First-principles data

With HSE06 on r2SCAN geometries, we obtain for amorphous InGaZnO4 with one added Be atom (in charge state +2, mean value across supercells) (remark: not checked against measurements; a learned potential made the glass; a lower path may be missing) an overall barrier to travel 10 Å from the most stable position of 2.63 eV.
Calculations on the point defect Ni_i in t-HfO2 (Δμi = 0 for all elements, relative to the elemental phases) with HSE (remark: a lower state may be missing; a hybrid suits this metal reservoir poorly; not checked against measurements) yield an E_form (EF at midgap) of 2.04 eV, an equilibrium charge state for a mid-gap Fermi level of 2 e, a formation energy in the +4 charge state with the Fermi level at the valence band maximum of -7.16 eV, a formation energy in the +3 charge state with the Fermi level at the valence band maximum of -5.72 eV, a formation energy in the +2 charge state with the Fermi level at the valence band maximum of -4.27 eV and a formation energy in the +1 charge state with the Fermi level at the valence band maximum of -0.61 eV.